First-principles data

Task: estimate the ωB97X-D3(BJ) result for gaseous BCpMe2⁻ (doublet, anion of: (cyclopentadienyl)dimethylborane).
Answer: Hirshfeld charge on the B atom 0.02 e, Hirshfeld charge on the cyclopentadienyl ligand -0.62 e, least positive Hirshfeld charge on one methyl ligand -0.21 e, most positive Hirshfeld charge on one methyl ligand -0.20 e, Hirshfeld spin population on the B atom 0.16 and Hirshfeld spin population on the cyclopentadienyl ligand 0.79